DFT results

* Ac3O6Y [No. 148]: r²SCAN avg. Bader charge (Y) 2.21 e, avg. Bader charge (Ac) 2.22 e, avg. Bader charge (O) -1.48 e
* AgCu3Sc4 [No. 47]: r²SCAN unscreened Drude plasma energy 5.20 eV, lowest of the three principal unscreened plasma energies 5.12 eV, lowest bulk plasmon energy 12.45 eV, −Re(ε)/Im(ε) at a wavelength of 633 nm 0.38, solar absorptance of an opaque sample 40 %, visible light transmission (VLT) through a 10 nm film 54 %
* O6OsRb2Y [No. 225]: r²SCAN electronic DOS at the Fermi energy 0.37 per eV per atom
* Cl10CoLa6 [No. 2]: r2SCAN+rVV10 ΔEf -2.3 eV per atom